Computed values

Task: estimate the HSE06 ΔSCF on r2SCAN geometries result for a metal with a share of the trapped electrons at an O vacancy holding one H (charge -1; with two electrons trapped on metals) in amorphous In-Ga-Zn oxide (In:Ga:Zn = 1:1:2) (remark: not checked against measurements; a learned potential made the glass; without the cell's charged background, about 0.2 eV higher per unit of positive charge; some sites may ionize in a larger cell; some sites include a lasting rearrangement of the glass; most sites are probably less stable than at charge +1).
Answer: mean In 3d binding energy of the 7 sites bound to 3 O minus that of all In atoms in the defect-free film -0.24 eV and mean In 3d binding energy of the 12 sites bound to 4 O minus that of all In atoms in the defect-free film -0.53 eV

Q: What does r2SCAN+rVV10 give for the band of the rock of CH3 bonded to C (mixed with the Hf-O stretch of O bonded to C and Hf; the 3rd highest in wavenumber of 3 such; one mode per cell) at the reacting site after the step O-HfCl3* + iPrOH → O-HfCl2(OiPr)* + HCl (earlier: HfCl4 binds at O-H and loses Cl as HCl) on α-cristobalite SiO2(101) slab bearing 4.9 single silanols (≡Si-OH) per square nanometer of surface (1.6 nm² cell) (remark: such values missed their lab check in r2SCAN+rVV10; the product may have lower forms)?
A: The harmonic frequency ω is 561 cm-1 and the harmonic wavenumber with deuterium substituted for hydrogen is 493 cm-1.

Q: What does RPBE//rev-vdW-DF2 give for atomic N on NH-precovered Mo(321) (14.4 NH/nm²) (1.11 nm² cell) (remark: the same calculation in rev-vdW-DF2 missed its lab check on clean surfaces; the layer rearranges into a higher form than its reference, and a lower one may exist; the search may have missed a lower arrangement of the layer)?
A: The formation energy with NH3(g) and H2(g) as reference states is 0.12 eV and the ΔE_ads relative to the clean surface (positive = weaker adsorption) is 0.62 eV.

Task: estimate the transition-state theory on HSE06-D3(BJ)//r2SCAN+rVV10 with a ωB97M-V cluster correction result for the etch step (*C)2(*CH)CH + HF(g) → (*C)(*CH)CHF + *CH (HF breaking the C-C back bond) on diamond(100)-(2×1), with one H on each dimer atom (1.01 nm² cell) (remark: r2SCAN+rVV10 missed its lab check on barriers).
Answer: log10 of the forward rate per vacant site (s⁻¹) from the gas at a reactant partial pressure of 1 Torr and 25 °C -76.8, log10 of the forward rate per vacant site (s⁻¹) from the gas at a reactant partial pressure of 1 Torr and 250 °C -42.7, log10 of the forward rate per vacant site (s⁻¹) from the gas at a reactant partial pressure of 1 Torr and 600 °C -24.5 and log10 of the rate constant in s⁻¹ for passage from the adsorbed state through the TS at 25 °C -70.3

Task: estimate the rev-vdW-DF2//r2SCAN+rVV10 result for the etch step (*Ge)SiI3 + HCl(g) → *GeH + SiI3Cl(g) (HCl breaking the last Si-Ge back bond) on slab of Ge(111) whose top-layer atoms are each capped with one H (1.25 nm² cell) (remark: r2SCAN+rVV10 missed its lab check on barriers).
Answer: reaction barrier measured from the adsorbed initial state 1.83 eV, energy of the transition state with respect to the infinitely separated reactants 1.59 eV, reverse barrier from the adsorbed products 2.03 eV and overall activation energy (maximum energy rise from any state to any later state, desorption included) 1.83 eV

Q: What does HSE06 on r2SCAN geometries give for an O atom (bonded to 4 Zn; 3.54 Å from the defect) at an O vacancy holding one H (charge -1; as H on metal; the missing O was bonded to 4 Zn; nearest metals Zn at 1.6 Å, Zn at 1.7 Å, Zn at 1.7 Å, Zn at 2.2 Å and Zn at 3.5 Å) in amorphous Ga-Zn oxide (Ga:Zn = 1:5) (remark: such values missed their lab check; a learned potential made the glass; metals trap two of the electrons, and in HSE06 such forms are almost never as stable as charge +1)?
A: The ¹⁷O quadrupole coupling constant (C_Q) is -3.20 MHz.

Task: estimate the B3LYP-D4/C-PCM with no outer waters result for aqueous [Pd(CH2N5)(CH3N5)(OH)(H2O)] (square planar, singlet, ligand bound by 2 ring N, protonated at ring N; ligand, in any protonation state: 5-aminotetrazolate).
Answer: shortest bond length from Pd to the ligand's ring N 2.000 Å, longest bond length from Pd to the ligand's ring N 2.039 Å, Pd–OH bond length 1.983 Å and Pd–OH2 bond length 2.107 Å

Q: What does DFT (r2SCAN) give for a Ga atom (neighbours O at 1.77, 1.83 and 1.88 Å; nearest metal In at 2.85 Å; 2.5 Å from the defect) at an O vacancy holding one H (charge 0; as H on metal; the missing O was bonded to 1 In, 1 Ga and 2 Zn; nearest metals Zn at 2.0 Å, Zn at 2.0 Å, Ga at 2.5 Å, In at 2.6 Å and Ga at 3.3 Å) in amorphous InGaZnO4 (remark: not checked against measurements; a learned potential made the glass; this method's Ga and In couplings were 30 to 70% too small in two measured radicals; the isotropic part lacks core polarization; this form is never the stable one in HSE06)?
A: The ⁶⁹Ga isotropic hyperfine coupling constant is 402 MHz, the principal value of A(⁶⁹Ga) with the smallest magnitude is 361 MHz, the principal ⁶⁹Ga hyperfine coupling constant of intermediate magnitude is 365 MHz and the largest-magnitude principal value of the ⁶⁹Ga hyperfine tensor is 481 MHz.

Q: What does LAK on r2SCAN geometries give for an O atom (bonded to 1 In and 2 Ga; 2.79 Å from the defect) at an O vacancy with one H 2.1 Å away (charge -1; as H on metal; the missing O was bonded to 1 In and 2 Ga; the metals nearest to the vacant site are Ga at 1.6 Å, Ga at 1.6 Å, In at 2.3 Å, Ga at 3.5 Å and Ga at 3.8 Å) in amorphous In-Ga-Zn oxide (In:Ga:Zn = 2:3:1) (remark: such values missed their lab check; a learned potential made the glass; metals trap two of the electrons, and in HSE06 such forms are almost never as stable as charge +1)?
A: The ¹⁷O quadrupole coupling constant (C_Q) is 4.85 MHz.

Q: What does a mean-field microkinetic model on rev-vdW-DF2 (worse than guessing on published processes) give for thermal ALD of MoSi2 on Si-terminated hexagonal MoSi2(10-11) from MoH2Cp2, then SiCl4, then H2 (doses: 10 Pa for 2 s then 100 Pa for 10 s then 100 Pa for 10 s, with 5 s purges) (remark: this model missed its lab check; growth from the precursor alone may be false; the model has no sink for the precursor's carbon, so any that stays limits growth; self-limited growth, off the film's composition, with solid C favoured)?
A: The net growth per cycle (GPC) of Mo at 400 °C is 0.24 atoms/nm² and the net growth per cycle (GPC) of Si at 400 °C is 0.18 atoms/nm².

Task: estimate the RPBE on r2SCAN+rVV10 geometries result for a shorted capacitor of polar (Pca21) ZrO2 (111) between Ru(0001) electrodes (6 cation planes thick, hcp Ru strained to fit the film, abrupt single-domain model, polarization counted from cubic fluorite, with 1/2 O added and 1/2 H added for each outermost cation at its top interface, polarized toward the top interface) (remark: not checked against measurements; includes any change in the interface's reconstruction).
Answer: interfacial OH formation energy relative to the stoichiometric interface, with O2 and H2 at 0 K and no corrections -2.47 eV per OH added

Task: estimate the DFT (r2SCAN) result for a Ga atom (bonded to 4 O; 3.95 Å from the defect) at interstitial H (charge -1; as H on metal; nearest metals Zn at 1.7 Å, Ga at 1.9 Å, Zn at 2.1 Å, Ga at 2.4 Å and Zn at 2.9 Å) in amorphous multicomponent oxide with In, Ga and Zn cations in a mole ratio of 1:3:6 (remark: such values missed their lab check; a learned potential made the glass; usually not the lowest form at this charge).
Answer: ⁷¹Ga quadrupolar coupling constant C_Q 16.8 MHz and electric-field-gradient (EFG) asymmetry η 0.41